Computed values

| crystal | space group | functional | theoretical band gap [eV] |
|---|---|---|---|
| CsNbO(SO4)2 | Pnma | HSE06 hybrid DFT | 4.60 |
| VAgS2 | No. 194 | HSE06 hybrid DFT | 0.15 |